First-principles data

crystal; case; theory; remark; quadrupole coupling C_Q of ¹⁷O [MHz]; field-gradient asymmetry η
low-density amorphous InGaZnO4 (4.75 g/cm³); O atom (bonded to 1 In and 3 Zn at 1.95 to 2.06 Å), pristine, quenched model 3; DFT-r2SCAN; "such values missed their lab check; a learned potential made the glass"; -2.58; 0.54